crystal  symmetry  case  method  theoretical bandgap energy [eV]
AlInScN3  No. 156  at 4 GPa  DD-PBE0  2.6